DFT results

## ordered SrSe0.5S0.5 [R-3m]
r²SCAN+rVV10 results
Sr RMS displacement per axis at 298 K: 0.093 angstrom
Se RMS displacement per axis at 298 K: 0.093 angstrom
S RMS displacement per axis at 298 K: 0.094 angstrom

## Na2Zn2Si2O7 [Ama2]
r2SCAN results
Na RMS displacement per axis at 298 K: 0.123 angstrom
Zn RMS displacement per axis at 298 K: 0.088 angstrom
Si RMS displacement per axis at 298 K: 0.073 angstrom
O RMS displacement per axis at 298 K: 0.094 angstrom

## Ba2CrWO6 [I4/mmm]
r²SCAN+U results
Ba RMS displacement per axis at 298 K: 0.082 angstrom
Cr RMS displacement per axis at 298 K: 0.072 angstrom
W RMS displacement per axis at 298 K: 0.057 angstrom
O RMS displacement per axis at 298 K: 0.092 angstrom

## ordered FeSe1.5S0.5 [Pm]
r2SCAN results
Fe RMS displacement per axis at 298 K: 0.055 angstrom
Se RMS displacement per axis at 298 K: 0.057 angstrom
S RMS displacement per axis at 298 K: 0.062 angstrom

## NiGa2Cl8 [C2/c]
r²SCAN+U+rVV10 results
Ni RMS displacement per axis at 298 K: 0.140 angstrom
Ga RMS displacement per axis at 298 K: 0.144 angstrom
Cl RMS displacement per axis at 298 K: 0.161 angstrom

## Sr5As2P6 [C2/m]
r²SCAN+rVV10 results
Sr RMS displacement per axis at 298 K: 0.101 angstrom
As RMS displacement per axis at 298 K: 0.095 angstrom
P RMS displacement per axis at 298 K: 0.088 angstrom

## CuMg(SeO4)2 [P2_1/c]
r2SCAN results
Cu RMS displacement per axis at 298 K: 0.098 angstrom
Mg RMS displacement per axis at 298 K: 0.087 angstrom
Se RMS displacement per axis at 298 K: 0.075 angstrom
O RMS displacement per axis at 298 K: 0.102 angstrom

## Ti2Si [P-62m]
r2SCAN results
Ti RMS displacement per axis at 298 K: 0.065 angstrom
Si RMS displacement per axis at 298 K: 0.070 angstrom

## YPd3S4 [Pm-3n]
r2SCAN results
Y RMS displacement per axis at 298 K: 0.110 angstrom
Pd RMS displacement per axis at 298 K: 0.095 angstrom
S RMS displacement per axis at 298 K: 0.091 angstrom

## Fe3TiO6 [P1]
r²SCAN+U results
Fe RMS displacement per axis at 298 K: 0.070 angstrom
Ti RMS displacement per axis at 298 K: 0.065 angstrom
O RMS displacement per axis at 298 K: 0.073 angstrom

## Ba2CuO2F2 [I4/mmm]
r2SCAN results
Ba RMS displacement per axis at 298 K: 0.080 angstrom
Cu RMS displacement per axis at 298 K: 0.071 angstrom
O RMS displacement per axis at 298 K: 0.089 angstrom
F RMS displacement per axis at 298 K: 0.128 angstrom

## Ca2MgS3 [P-3m1]
r2SCAN results
Ca RMS displacement per axis at 298 K: 0.087 angstrom
Mg RMS displacement per axis at 298 K: 0.105 angstrom
S RMS displacement per axis at 298 K: 0.085 angstrom

## CoScTe [F-43m]
r2SCAN results
Co RMS displacement per axis at 298 K: 0.070 angstrom
Sc RMS displacement per axis at 298 K: 0.070 angstrom
Te RMS displacement per axis at 298 K: 0.063 angstrom

## VCr2Ga [Ama2]
r2SCAN results
V RMS displacement per axis at 298 K: 0.069 angstrom
Cr RMS displacement per axis at 298 K: 0.071 angstrom
Ga RMS displacement per axis at 298 K: 0.070 angstrom

## ZnNi3O7 [R-3]
r²SCAN+U results
Zn RMS displacement per axis at 298 K: 0.079 angstrom
Ni RMS displacement per axis at 298 K: 0.061 angstrom
O RMS displacement per axis at 298 K: 0.076 angstrom

## BaSr2F6 [I4/mmm]
r2SCAN results
Ba RMS displacement per axis at 298 K: 0.086 angstrom
Sr RMS displacement per axis at 298 K: 0.085 angstrom
F RMS displacement per axis at 298 K: 0.106 angstrom

## WFeB [Pnma]
r2SCAN results
W RMS displacement per axis at 298 K: 0.048 angstrom
Fe RMS displacement per axis at 298 K: 0.053 angstrom
B RMS displacement per axis at 298 K: 0.066 angstrom

## monoclinic aluminum niobate [C2/m]
r2SCAN results
Al RMS displacement per axis at 298 K: 0.067 angstrom
Nb RMS displacement per axis at 298 K: 0.057 angstrom
O RMS displacement per axis at 298 K: 0.079 angstrom

## BiGaAl2S6 [C2/c]
r²SCAN+rVV10 results
Bi RMS displacement per axis at 298 K: 0.146 angstrom
Ga RMS displacement per axis at 298 K: 0.128 angstrom
Al RMS displacement per axis at 298 K: 0.135 angstrom
S RMS displacement per axis at 298 K: 0.141 angstrom

## Mn7Pd9 [I4/mmm]
r2SCAN results
Mn RMS displacement per axis at 298 K: 0.078 angstrom
Pd RMS displacement per axis at 298 K: 0.074 angstrom

## Hf2RuPdSb2 [I-42d]
r2SCAN results
Hf RMS displacement per axis at 298 K: 0.064 angstrom
Ru RMS displacement per axis at 298 K: 0.062 angstrom
Pd RMS displacement per axis at 298 K: 0.068 angstrom
Sb RMS displacement per axis at 298 K: 0.065 angstrom

## magnesium selenate (MgSeO4) [Cmce]
r2SCAN results
Mg RMS displacement per axis at 298 K: 0.092 angstrom
Se RMS displacement per axis at 298 K: 0.071 angstrom
O RMS displacement per axis at 298 K: 0.106 angstrom

## MnAuSn [F-43m]
r2SCAN results
Mn RMS displacement per axis at 298 K: 0.102 angstrom
Au RMS displacement per axis at 298 K: 0.096 angstrom
Sn RMS displacement per axis at 298 K: 0.093 angstrom

## Nd2MoO6 [I4_1/acd]
r2SCAN results
Nd RMS displacement per axis at 298 K: 0.068 angstrom
Mo RMS displacement per axis at 298 K: 0.085 angstrom
O RMS displacement per axis at 298 K: 0.096 angstrom

## YCuHfS4 [Imma]
r2SCAN results
Y RMS displacement per axis at 298 K: 0.094 angstrom
Cu RMS displacement per axis at 298 K: 0.122 angstrom
Hf RMS displacement per axis at 298 K: 0.085 angstrom
S RMS displacement per axis at 298 K: 0.088 angstrom

## AgZnMn4Se8 [F-43m]
r2SCAN results
Ag RMS displacement per axis at 298 K: 0.132 angstrom
Zn RMS displacement per axis at 298 K: 0.113 angstrom
Mn RMS displacement per axis at 298 K: 0.107 angstrom
Se RMS displacement per axis at 298 K: 0.109 angstrom

## NiMn4O8 [C2/m]
r²SCAN+U results
Ni RMS displacement per axis at 298 K: 0.073 angstrom
Mn RMS displacement per axis at 298 K: 0.068 angstrom
O RMS displacement per axis at 298 K: 0.073 angstrom

## K2NaGaAs2 [Ibam]
r²SCAN+rVV10 results
K RMS displacement per axis at 298 K: 0.152 angstrom
Na RMS displacement per axis at 298 K: 0.134 angstrom
Ga RMS displacement per axis at 298 K: 0.107 angstrom
As RMS displacement per axis at 298 K: 0.111 angstrom

## NaAgPbBr4 [Imma]
r²SCAN+rVV10 results
Na RMS displacement per axis at 298 K: 0.212 angstrom
Ag RMS displacement per axis at 298 K: 0.232 angstrom
Pb RMS displacement per axis at 298 K: 0.202 angstrom
Br RMS displacement per axis at 298 K: 0.201 angstrom

## rhombohedral aluminum carbide [R-3m]
r2SCAN results
Al RMS displacement per axis at 298 K: 0.063 angstrom
C RMS displacement per axis at 298 K: 0.062 angstrom

## scandium niobate (ScNbO4) [Pnc2]
r2SCAN results
Sc RMS displacement per axis at 298 K: 0.069 angstrom
Nb RMS displacement per axis at 298 K: 0.060 angstrom
O RMS displacement per axis at 298 K: 0.077 angstrom

## BaMgGe [P4/nmm]
r2SCAN results
Ba RMS displacement per axis at 298 K: 0.110 angstrom
Mg RMS displacement per axis at 298 K: 0.106 angstrom
Ge RMS displacement per axis at 298 K: 0.099 angstrom